Calculated properties

crystal & space group & method & lattice thermal conductivity at 300 K by Slack's formula [W/(m K)] \\
\hline
Hg2TeBr6 & P1 & Slack's formula on r²SCAN+rVV10's elastic constants & 0.2 \\
Bi2AgRbSe4 & R-3m & Slack's formula on r²SCAN+rVV10's elastic constants & 1.0 \\
BaSiO3 & Pbcm & Slack's formula on r²SCAN+rVV10's elastic constants & 4.3 \\
CuRbSb2Te4 & Cmcm & Slack's formula on r²SCAN's elastic constants & 0.6 \\
CsICl2 & Pa-3 & Slack's formula on r²SCAN+rVV10's elastic constants & 0.0 \\
Cs2C7N10 & P1 & Slack's formula on r²SCAN+rVV10's elastic constants & 0.2 \\
TlNaCs2F6 & Fm-3m & Slack's formula on r²SCAN's elastic constants & 2.0 \\
AlIn2NaF6 & Fm-3m & Slack's formula on PBEsol's elastic constants & 0.4 \\
Sc3CNF2 & P2_1/m & Slack's formula on r²SCAN+rVV10's elastic constants & 5.1 \\
FeCrB2O6 & R-3 & Slack's formula on r²SCAN+U's elastic constants & 23.4 \\
Pb2Mg5Se7 & R-3m & Slack's formula on r²SCAN+rVV10's elastic constants & 5.0 \\
SnHgAg2Se4 & Pc & Slack's formula on r²SCAN+rVV10's elastic constants & 0.2 \\
Zr3O4S2 & I4/mmm & Slack's formula on r²SCAN's elastic constants & 20.4 \\
Bi2AgNaTe4 & P2/m & Slack's formula on r²SCAN+rVV10's elastic constants & 1.7 \\
PbCsSb & Imm2 & Slack's formula on r²SCAN+rVV10's elastic constants & 1.1 \\
KOH·2H2O & P4mm & Slack's formula on r²SCAN+rVV10's elastic constants & 1.5 \\